Computed values

| Compound | Symmetry | System | Method | Remark | Result |
|---|---|---|---|---|---|
| α-cristobalite SiO2(101) with 4.9 single silanols per nm² | - | band of the O-H stretch of hydrogen-bonded OH bonded to Si (the higher in wavenumber of 2 such; one mode per cell) at the reacting site after the step O-H* + SiPh(OMe)3 → O-SiPh(OMe)2* + MeOH, 1.6 nm² cell | rev-vdW-DF2 | such values missed their lab check in r2SCAN+rVV10; the product may have lower forms | band position (harmonic approximation) 3425 cm^-1 |
| otherwise bare AlAs(110) | - | reaction AsH3(g) + CH3* → AsH2* + CH4(g) (exchange with a surface group; the molecule's H atom bonds to the surface group's C atom, and the rest of the molecule stays on the surface) at a surface Al atom, a neighbouring As bears H, 1.36 nm² cell | r²SCAN+rVV10 | not checked against measurements; the barrier may be largely the molecule's release from another site | activation energy from the adsorbed state 1.68 eV; ΔE‡ measured from the infinitely separated reactants 0.76 eV; reverse reaction barrier relative to the adsorbed product state 1.47 eV |
| amorphous GaF3 | - | reaction Ga(CH3)* + 2 F* → Ga vacancy + GaF2(CH3)(g) at a top Ga atom (originally bonded to 5 F), 1.39 nm² cell | r²SCAN+rVV10 | not checked against measurements; one site of one small amorphous model | desorption energy (E_des) of the etch product 3.23 eV |
| gaseous N,N'-diisopropyl-N'',N''-dimethylguanidine (Hguan) | - | N atom (bonded to 2 C), isolated molecule | r²SCAN on r²SCAN+rVV10 geometries | - | Bader effective charge of nitrogen in the ground state -1.30 e; final-state partial charge on N from Bader analysis, including the charge of the core hole -1.18 e |
| gaseous Si(SiCl3)Cl | - | name: chloro(trichlorosilyl)silicon | binary-encounter-Bethe (BEB) theory on Hartree-Fock orbitals with an ωB97M-V threshold | not checked against measurements | total cross section for ionization by electron impact at 10 eV 0.263 Å²; total cross section for ionization by electron impact at 12 eV 0.754 Å²; total cross section for ionization by electron impact at 15 eV 2.51 Å²; total cross section for ionization by electron impact at 20 eV 6.93 Å²; total cross section for ionization by electron impact at 30 eV 12.8 Å²; total cross section for ionization by electron impact at 50 eV 17.2 Å² |
| Cu on Se's site in free-standing monolayer 2H-WSe2 | - | - | HSE | a lower bound, as the guest's own compounds aren't counted; not checked against measurements | neutral dopant formation energy in W-rich conditions with fcc Cu as the dopant reference 2.54 eV; neutral dopant formation energy in Se-rich conditions with fcc Cu as the dopant reference 3.51 eV |
| gas-phase dissociative ionization e⁻ + ZnMeI → ZnMe + I⁺ + 2 e⁻ | - | - | r²SCAN-D4//ωB97X-D3(BJ) | not checked against measurements | 0 K thermochemical threshold energy 13.84 eV |
| aqueous-phase ligand exchange between [MoOF3(HF)(H2O)] and HF yielding [MoF5(H2O)] + H2O | - | - | ωB97M-V/C-PCM//B3LYP-D4 with no outer waters | not checked against measurements, and ωB97M-V/SMD's mean absolute error on binding constants is 8.1 log units | log K at 25 °C -6.3 |
| loss of one H atom from adsorbed CH3CH(CH3)NH2 to the surface, forming CH3CH(CH3)NH* and H*, on Al-terminated CuAl2(001) (θ phase) | - | - | RPBE//rev-vdW-DF2 | not checked against measurements | energy of reaction with all species adsorbed separately -0.20 eV |
| the gas-phase dissociative electron attachment e⁻ + MoHF → MoF + H⁻ | - | - | CCSD(T)//ωB97X-D3(BJ) | not checked against measurements | 0 K thermochemical threshold energy 1.84 eV |
| the gas-phase ion-pair formation e⁻ + Mg(OH)(OMe) → Mg(OMe)⁺ + OH⁻ + e⁻ | - | - | ωB97M-V//ωB97X-D3(BJ) | not checked against measurements | 0 K thermochemical threshold energy 10.25 eV |
| aqueous-phase ligand exchange between [TiO(C3H2O4)(H2O)3] and C3H4O4 yielding [Ti(C3H3O4)2(OH)2(H2O)] + H2O | - | ligand, in any protonation state: malonate | LC-ωPBE-D3(BJ)/SMD//B3LYP-D4 with no outer waters | not checked against measurements, and ωB97M-V/SMD's mean absolute error on binding constants is 8.1 log units | log K at 25 °C -0.1 |
| Si | - | O at an interstitial site paired with a Si vacancy (O_{i}–V_{Si}), net spin 1 μB at charge +1 and 0 μB at charge 0 | r²SCAN | a lower electronic state was found; one charge would lose its carrier to a band; from an extrapolated curve; such barriers missed their lab check, and real ones can be far lower | Marcus barrier for hole capture in charge state 0 0.13 eV |
| 4H-SiC | P6_3mc | Sc-on-Si substitution paired with a P-on-C substitution (ScSi–PC), 4H polytype, charge +1, Cs but nearly C3v symmetry, atom: the defect's P, with 3 Si and 1 Sc as neighbours | r²SCAN | - | single-atom spring constant k_max along the stiffest direction with all other atoms clamped 24.1 eV/Å²; self-force constant along the middle principal axis with the rest of the lattice frozen 23.2 eV/Å²; self-force constant along the softest principal axis with the rest of the lattice frozen 21.6 eV/Å² |
| gas-phase reaction Sn(OH)3 → Sn(OH)2 + OH | - | - | a collision-limit estimate on r²SCAN-D4//PBE0-D3(BJ) | not checked against measurements | upper-bound log10 k(p→∞) at 200 °C, with k in s⁻¹ -4.1; upper-bound log10 k(p→∞) at 300 °C, with k in s⁻¹ -0.5; upper-bound log10 k(p→∞) at 400 °C, with k in s⁻¹ 2.0 |
| CH3N(CH)CH2 on the (110) surface of molybdenum | - | - | rev-vdW-DF2 | this method missed its lab check | formation energy referenced to gas-phase CH4, NH3 and H2 1.93 eV |
| single Au adatom on a free-standing pristine 1H-MoSe2 monolayer | - | - | r²SCAN+rVV10 | this method missed its lab check | adsorption energy at the most stable site, relative to the isolated atom (positive = bound) 1.04 eV; transition-state energy relative to the isolated atom, for passage through the sheet 2.73 eV; ΔE at the most stable site vs. bulk Au 2.78 eV; ΔETS for passing through the sheet (ref. bulk Au) 6.54 eV |
| SiH2Cl* dissociation into SiHCl* and H* on the Si-terminated C49-TiSi2(021) surface (a < c < b) | - | - | rev-vdW-DF2 | this method missed its lab check; the barrier may be too low, as DFT didn't follow the whole path | reaction barrier measured from the adsorbed reactant 0.53 eV |
| amorphous HfO2 with 6.7 OH per nm² | - | reaction OH* + imidazole → N2C3H3* + H2O, 1.19 nm² cell | HSE06-D3(BJ)//r²SCAN+rVV10 | not checked against measurements; one patch of a glass that a learned potential made | energy change of reaction from isolated reactants to adsorbed products -0.97 eV; ΔEr for non-interacting reactants going to non-interacting products, with the surface annealed 0.52 eV |
| wurtzite ZnO with 41.7% Be on the cation sublattice | - | stress-free, one quasi-random Zn28Be20O48 cell | r²SCAN+rVV10 | not checked against measurements | stiffened longitudinal acoustic velocity along c 7.55 km s⁻¹ |
| V_O + 2 F near the a-HfO2/a-InGa3Zn2O8 interface | - | 0.7 Å into the amorphous InGa3Zn2O8 from interface 1 | HSE | one site in one model; not checked against measurements | Eb relative to 2 free F atoms (positive if bound), at fixed charge q = 0 8.96 eV |
| polar orthorhombic (Pca21) ZrO2 with Y on 6.25% of the cation sites and compensating vacancies on 1.56% of the O sites | - | (001) film at 0% biaxial strain, one quasi-random Zr30Y2O63 cell | r²SCAN+rVV10 | - | average volume per cation 34.26 Å3; mean polar off-site displacement of the anion sublattice from fluorite 0.269 Å; average in-plane normal stress, (σ1 + σ2)/2, tension positive 0.0 GPa |
| fluorinated wurtzite ZnO(10-10), with 11.9 F per nm² | - | surface Zn atom (bonded to 3 F and O, and to Cl of the adsorbate; 1.4 Å below the adsorbate-free surface's top heavy atom; Zn-F 1.93 to 2.13 Å, Zn-O 2.05 Å, Zn-adsorbate Cl 2.30 Å) beside reacted HfCl4 (split into Cl3Hf (on F, O and Zn) and Cl (on Zn)), coverage 0.75 per nm² | PBEsol ΔSCF on r²SCAN+rVV10 geometries | its lab check passed, but had no case like this; the surface is metastable, as it has a lower form; its calibration, in a metal, may not carry over; other products may be lower | Zn 2p3/2 binding energy (referenced to the vacuum level of the adsorbate-free surface, calibrated to one measured line) 1028.66 eV |
| aqueous [Ag(NH2OH)(H2O)3]⁺ | - | roughly seesaw, singlet, ligand bound by 1 amine N, protonated at O on N; ligand, in any protonation state: hydroxylamine | ωB97M-V/SMD//B3LYP-D4 with no outer waters | - | ligand amine N–Ag Wiberg bond order 0.24; smallest WBI between Ag and a coordinated water molecule 0.04; maximum Ag–OH₂ Wiberg bond index 0.13 |